Calculated properties

Ba₂S₂Te₂Zr (I4/mmm), +1.5% uniaxial strain parallel to [001]
functional: PBE0-1/3
calculated band gap: 1.73 eV

Bi₂CoLa₄ (Cmmm)
functional: HSE06
calculated band gap: 0.00 eV

As₃Ga₂In₃Sb₂ (I-4m2), -0.8% uniaxial strain parallel to [100]
functional: sX-LDA
calculated band gap: 0.00 eV

C₁₆H₁₀ZnN₄O₂ (P-1), +1.2% uniaxial strain parallel to [100]
functional: r²SCAN+D3(BJ)
remark: doubtful: the cell isn't fully relaxed
calculated band gap: 2.67 eV